DFT results

unsupported 6-cation-layer Hf₀.₅Zr₀.₅O₂ (010) slab cleaved from the monoclinic P21/c phase, alternating Hf/Zr layers, coverage of 2 NH₃ per 27 Å² surface cell on each side by PBEsol on r2SCAN+rVV10 geometries (remark: not checked against measurements; sensitive to the arrangement of H) -> magnitude of the vacuum-level offset between the two faces 0.06 eV
SiMeCl3 adsorbed on amorphous Al2O3 with 7.2 OH per nm², coverage 0.90 per nm², reacted: split into SiCH3Cl2 (on O) and Cl (unbound), 1 Si-Cl bond opened by rev-vdW-DF2//r2SCAN+rVV10 (remark: not checked against measurements; one small patch, and a learned potential made the glass; the surface is metastable, as it has a lower form; other products may be lower) -> reactive adsorption energy from the gas (negative if exothermic) -1.59 eV
Si(111), with one OH on each top Si atom, reaction O-H* + HfCl4 → O-HfCl3* + HCl (first ligand exchange), 1.15 nm² surface cell by RPBE//r2SCAN+rVV10 (remark: not checked against measurements) -> reactant adsorption energy (negative if bound) 0.71 eV, reaction energy from separated reactants to separated products 0.07 eV, energy of the adsorbed products relative to the separated reactants, before desorption 0.56 eV, product desorption energy -0.49 eV
clean (110) surface of NiAl, Si atom (bonded to 4 O, and to Ni of the surface) of intact adsorbed Si(OEt)4, at a coverage of 1.08/nm² by PBEsol ΔSCF on r2SCAN+rVV10 geometries (remark: its lab check passed, but had no case like this; partly dissociated, with a bond stretched by over 18%) -> EB(Si 2p3/2) (EF = 0, calibrated to one experimental line) 101.64 eV
an isolated pair of neutral Na and Mn atoms, lowest electronic state found, head-on collision, by centre-of-mass energy by scalar-relativistic Hartree-Fock (remark: not checked against measurements) -> distance of closest approach at 1 eV 2.428 Å, distance of closest approach at 3 eV 1.992 Å, distance of closest approach at 10 eV 1.495 Å, distance of closest approach at 30 eV 1.177 Å, distance of closest approach at 100 eV 0.878 Å, distance of closest approach at 300 eV 0.615 Å
non-crystalline In–Ga–Zn oxide with [In]:[Ga]:[Zn] = 1:3:2, Zn atom (bonded to 4 O; 2.49 Å from the defect) at interstitial H (charge +1; as a hydroxyl; nearest metals Zn at 2.2 Å, Zn at 2.4 Å, Ga at 2.4 Å, Zn at 2.5 Å and Zn at 2.5 Å) by LAK on r2SCAN geometries (remark: such values missed their lab check; a learned potential made the glass) -> zinc-67 quadrupolar coupling C_Q 26.5 MHz
decomposition of adsorbed Al(CH₃)₃I to adsorbed Al(CH₃)₂I and adsorbed CH₃ on the Cu(111) surface by harmonic transition-state theory on r2SCAN+rVV10//rev-vdW-DF2 (remark: the same calculation in rev-vdW-DF2 missed its lab check on barriers; an adsorbate has partly split) -> base-10 logarithm of the forward reaction rate constant in s⁻¹ at 200 °C 3.7, base-10 logarithm of the forward reaction rate constant in s⁻¹ at 300 °C 5.1, base-10 logarithm of the forward reaction rate constant in s⁻¹ at 400 °C 6.1
F at the Σ7 (321)[-111] symmetric tilt grain boundary in bcc Mo, interstitial, 5.38 solute atoms per nm² by PBEsol + Landauer transport (remark: the same calculation in r2SCAN missed its lab check on pure metals' clean boundaries; may not be converged) -> ΔRA relative to the clean boundary 0.306 fΩ m², resistance-area product 1.04 fΩ m², average probability of electron reflection 56.3 %, Landauer G/A 0.5383 ×10¹⁵ S/m²
wurtzite-type AlN with lutetium substituted on 8.33% of the cation sites, (0001) film, εxx = εyy = -3%, single SQS cell (Al₄₄Lu₄N₄₈), single ferroelectric domain by r2SCAN (remark: not checked against measurements) -> piezoelectric tensor element e33 1.04 C m⁻², piezoelectric tensor element e31 -0.74 C m⁻², piezoelectric tensor element e15 -0.52 C m⁻², e31,f piezoelectric coefficient of a substrate-clamped film -1.05 C m⁻²
gas-phase dissociative electron attachment e⁻ + Zr(allyl)Cl3 → Zr(allyl)Cl2 + Cl⁻ by ωB97M-V//ωB97X-D3(BJ) (remark: not checked against measurements) -> 0 K thermochemical limit for the reaction 0.84 eV
an extra Mo atom in hydrogenated amorphous silicon, with 10% H, charge +2, Fermi level at mid-gap, mean over cells' lowest sites by PBEsol on r2SCAN geometries (remark: not checked against measurements; a learned potential made the glass; charge or spin leaves the guest in some cells; the glass settled further in some cells; this method may prefer other sites) -> solution energy with respect to elemental bulk Mo 0.64 eV, solution energy relative to a free Mo atom -6.47 eV
adsorbed SiH₂OCH(CH₃)₂ on Si-terminated C54-TiSi₂(111) by rev-vdW-DF2 -> Si–H bond length in the adsorbate 1.51 Å
anatase-type TiO₂ with Ce occupying 1 of the Ti sites in 8 formula units, stress-free, space group Cm, the ideal anatase cell's axes a ≤ b by PBEsol (remark: the same calculation in r2SCAN+rVV10 missed its lab check; functionals give different space groups; the cell is polar, so this may be a frozen ferroelectric's response) -> soft TO mode frequency for E ∥ a 38 cm^-1, soft-mode frequency along the b axis 25 cm^-1, c-axis soft-mode frequency 228 cm^-1, soft-mode dielectric strength normalised to the sum over all polar phonons (E ∥ a) 0.75, fractional soft-mode contribution to ε_ion along b 0.44, Δε_soft/ε_ion along c 0.11
Mo(CO)6 adsorbed on bare InP(110), coverage 0.68 per nm², intact by r2SCAN+rVV10 -> shortest interfacial O-In bond, adsorbate O to substrate In 2.71 Å, largest change in d(Mo–C) from the free to the adsorbed molecule -0.024 Å
Al on Ti's site in a stack of monoclinic HfO2(001) between Ti3AlC(001) electrodes, in the electrode's outer plane at interface 1, at a site bonded to 4 Al + 1 C + 1 O, 7.5×10¹³ per cm² by r2SCAN (remark: one site in one model; only its sign was checked against measurements) -> electron injection barrier shift (positive = EWF increase) 0.13 eV
Ti-site co-substituted α-PbO₂-type TiO₂ (1 La + 1 Ta, 8-f.u. cell), energetically preferred among sampled configurations, mechanically free, C2 structure by r2SCAN+rVV10 (remark: not checked against measurements; the α-PbO2-type cell is partly reconstructed; the α-PbO2-type cell's phonons weren't tested) -> average bond length at the Ti sites 1.943 Å, effective coordination number (ECN) of titanium 5.5, average bond length at the Ta sites 2.094 Å, effective coordination number (ECN) of tantalum 7.1, average bond length at the La sites 2.412 Å, effective coordination number (ECN) of lanthanum 7.4
a-In-Zn-O (cation ratio In:Zn = 1:3), Zn atom (bonded to 3 O; to 4 O without the defect; 2.70 Å from the defect) at interstitial H (charge -1; as a hydroxyl; nearest metals Zn at 2.3 Å, Zn at 2.4 Å, In at 2.7 Å, Zn at 2.7 Å and Zn at 2.8 Å) by HSE06 on r2SCAN geometries (remark: such values missed their lab check; a learned potential made the glass; it may ionize in a larger cell; metals trap two of the electrons, and in HSE06 such forms are almost never as stable as charge +1) -> zinc-67 quadrupolar coupling C_Q 23.4 MHz
a vacancy of N at the 180° domain wall on (10-10) in wurtzite AlN, the zigzag inversion boundary IDB*, charge +3, one defect per 185 Å² of wall, wall moving held flat by PBEsol on r2SCAN+rVV10 geometries (remark: not checked against measurements) -> pristine-wall migration barrier for the same area of wall 5.594 eV
substitutional As on the Si sublattice at the (211) twin boundary in C11b MoSi₂, one segregated atom for every 0.85 nm² of boundary by RPBE (remark: not checked against measurements) -> change in ideal work of separation per segregant atom, Rice-Wang thermodynamic model, segregant at its most favourable site on either fracture surface (negative if embrittling) -1.20 eV
monoclinic ZrO2 (space group P21/c), interstitial F, net spin 2 μB at charge +1 and 1 μB at charge 0, in a metastable form at charge 0 by DD-r2SCAN (remark: the same atoms are lower as another defect; from an extrapolated curve; such values missed their lab check) -> lattice relaxation energy in charge state +1, starting from the relaxed structure of charge state 0 1.36 eV, Huang–Rhys factor on the q = +1 potential energy surface, starting from the q = 0 structure 36
reactant complex of the gas-phase abstraction Ru(PhEt)(chd) + H → Ru(cyclo[C(CH2CH2)CHCHCHCHCH])(chd) + H2, doublet; PhEt: ethylbenzene, chd: 1,3-cyclohexadiene by r2SCAN-D4//ωB97X-D3(BJ) (remark: not checked against measurements) -> 298 K enthalpy referenced to the isolated reactants 0.5 kJ/mol
Ru occupying Al sites at the (211) twin boundary of θ-CuAl₂, Al substitutional site, 0.9 Å off the boundary plane, 1 solute/0.74 nm² by r2SCAN (remark: not checked against measurements) -> impurity segregation energy with respect to a substitutional lattice site in bulk CuAl₂ (negative if bound) -0.60 eV
gaseous ZrBr by PBE0-D3(BJ) (remark: spin-orbit coupling is treated only roughly; a ground state's spin is unsure) -> quartet-to-broken-symmetry-doublet energy difference 23.1 kJ/mol
O dangling bond (backed by one Si) with added H near the interface of SiO2 on Si0.75Ge0.25(001) strained to Si, a-SiO₂ side of interface 1, d = 5.4 Å by HSE06 (remark: one site in one model; a lower structure may be missing; this method missed its lab check) -> binding energy relative to an isolated H atom (positive if bound) with the Fermi level at the valence band maximum of Si₀.₇₅Ge₀.₂₅ 5.02 eV, hydrogen binding energy referenced to the isolated atom (Fermi energy at the center of the Si₀.₇₅Ge₀.₂₅ bandgap, positive if favorable) 4.57 eV, BE w.r.t. free H atom (positive = bound, EF at Si₀.₇₅Ge₀.₂₅ CB edge) 4.11 eV